DFT results

Within HSE06+D3(BJ), C$_{6}$H$_{8}$Al$_{2}$O$_{4}$ (No. 2) is found to have an average electron effective mass of 0.79 m₀.
SiH2Br2 (C2/c) was studied in r²SCAN+D3(BJ) (remark: doubtful), where its average electron effective mass equals 0.77 m₀.
Ra$_{4}$SrTe$_{5}$ (No. 166) was studied in DFT-PBEsol, where its average electron effective mass equals 0.37 m₀.
Within DFT-PBEsol, Na2ScInCl6 (R3) (+1.5% uniaxial strain along [1-100]) (remark: doubtful) is found to have an average electron effective mass of 4.90 m₀.
IrC6N6H3 (P-31m) was studied in DFT-HSE06 (remark: doubtful), where its average electron effective mass equals 1.11 m₀.
selenious anhydride (No. 26) was studied in rev-vdW-DF2 (remark: doubtful: it relaxed to a cell whose proportions differ from the given one's by over 8%), where its average electron effective mass equals 0.94 m₀.
Within HISS, Mn4Si7 (P-4c2) (+0.8% uniaxial strain along [001]) is found to have an average electron effective mass of 1.22 m₀.
Ca6As3P (Cm) (on the lattice of Sr6As3P) was studied in DFT-r2SCAN, where its average electron effective mass equals 0.21 m₀.
Within rSCAN, Mg$_{4}$HgPbSe$_{4}$Te$_{2}$ (No. 8) (biaxial ε$_{∥}$ = -1.5%, (010) plane) is found to have an average electron effective mass of 0.25 m₀.
Na$_{2}$ZnSiSe$_{4}$ (No. 82) was studied in MS2, where its average electron effective mass equals 0.25 m₀.
elpasolite cesium sodium scandium chloride (biaxial ε$_{∥}$ = -2%, (001) plane) was studied in DFT-r2SCAN (remark: doubtful: the result may have an error that comes from the set-up or the analysis), where its average electron effective mass equals 2.76 m₀.
Within HSE12s, LiLa$_{2}$AuO$_{2}$S$_{2}$ (No. 115) is found to have an average electron effective mass of 0.36 m₀.